Simulation summary

We ran LDA on Ir2WTi3 (P4/mmm, tetragonal) (remark: doubtful: it includes the strain energy of another functional's geometry) and found that its E_form is -0.6 eV/atom. When ordered TaSi0.5Ge1.5 (C2, monoclinic) is calculated with r2SCAN, the E_form is -0.2 eV/atom. We ran r2SCAN on Co2KP2 (I4/mmm, tetragonal) and found that its E_form is -0.6 eV/atom. When SnGa2ZnSr (Imm2, orthorhombic) is calculated with SevenNet-l3i5 (machine-learned potential), the E_form is -0.4 eV/atom. We ran r²SCAN+D3(BJ)-ATM on ordered Mg0.5Zn0.5Al2O4 (R3m, rhombohedral) and found that its E_form is -3.1 eV/atom. We ran AM05 on Zn2PbSeTe2 (Cm, monoclinic) (remark: doubtful: it includes the strain energy of another functional's geometry) and found that its E_form is -0.4 eV/atom. When MgGa2SiO6 (R3) is calculated with MACE-MPA-0 (machine-learned potential), the E_form is -2.4 eV/atom. When ordered In0.5Ga0.5S0.5Se0.5 (R3m, rhombohedral) is calculated with r²SCAN+D4, the E_form is -0.7 eV/atom. We ran LDA on PbIn2GeTe2 (Cm, monoclinic) and found that its E_form is -0.1 eV/atom. When ZnBa2O2Cl2 (C2/m, monoclinic) is calculated with PBEsol, the E_form is -2.3 eV/atom. We ran WC on Sn2Au2Ba (I4/mmm, tetragonal) (remark: doubtful: it includes the strain energy of another functional's geometry) and found that its E_form is -0.6 eV/atom. We ran SOGGA on BiSrF5 (C2/c, monoclinic) and found that its E_form is -3.1 eV/atom. We ran HSE06 on Li2O (P42/mnm) and found that its E_form is -1.8 eV/atom. In experiments on Li2O (cubic, Fm-3m), the formation enthalpy is -597.9 kJ/mol, or -2.066 eV/atom (298.15 K). When Pd2Ag2Zn (I4/mmm) is calculated with LDA, the E_form is -0.3 eV/atom. We ran optB88-vdW on ZnSnPb2Se4 (Pm, monoclinic) and found that its E_form is -0.5 eV/atom. When Zr2Ti2N3 (C2/m, monoclinic) is calculated with PBEsol, the E_form is -1.7 eV/atom. When Hf2NiAl3 (R-3m) is calculated with r2SCAN, the E_form is -0.6 eV/atom. We ran PET-MAD-S 1.6+D3(BJ) (machine-learned potential) on AlAg2NaF6 (R-3, rhombohedral) and found that its E_form is -2.7 eV/atom. When Rb2TeCl2Br4 (I4/m, tetragonal) is calculated with HSE06, the E_form is -1.2 eV/atom. We ran SevenNet-l3i5 (machine-learned potential) on Ga2B2AsP3 (Pm, monoclinic) and found that its E_form is -0.2 eV/atom. When AgLi3Cs2Cl4I2 (P1, triclinic) is calculated with r2SCAN, the E_form is -1.7 eV/atom. We ran r²SCAN+D3(BJ)-ATM on In2Hf2N (R-3m, rhombohedral) and found that its E_form is -0.9 eV/atom. We ran PET-OMat-S (machine-learned potential) on ordered HfS1.5Te0.5 (Pm, monoclinic) (remark: doubtful: it includes the strain energy of another functional's geometry) and found that its E_form is -1.4 eV/atom. When Al2CuAgTi2 (P-6m2, hexagonal) is calculated with MACE-MPA-0 (machine-learned potential), the E_form is -0.2 eV/atom. We ran MACE-MPA-0 (machine-learned potential) on CoHfGe (P4/nmm, tetragonal) and found that its E_form is -0.6 eV/atom. We ran optB86b-vdW on GaAl2BP4 (R3m) (remark: doubtful: it includes the strain energy of another functional's geometry) and found that its E_form is -0.3 eV/atom. When Au2CrO2 (P-3m1) is calculated with r2SCAN, the E_form is -1.2 eV/atom. We ran LDA on Ca3SnTe4 (I-42m) and found that its E_form is -1.0 eV/atom. When ZnCuPdLa (R3m, rhombohedral) is calculated with mBEEF (remark: doubtful: it includes the strain energy of another functional's geometry), the E_form is -0.6 eV/atom. When Zr6AuGa (Pm-3) is calculated with PBEsol, the E_form is -0.4 eV/atom. We ran RPA@r²SCAN on MgZn2P2 (P-3m1) and found that its E_form is -0.5 eV/atom. When antiferrodistortive TiSrO3 is calculated with RPA@r²SCAN, the E_form is -3.4 eV/atom. In the lab, TiSrO3 (perovskite, Pm-3m) shows a formation enthalpy of -397 kcal/mol (298 K).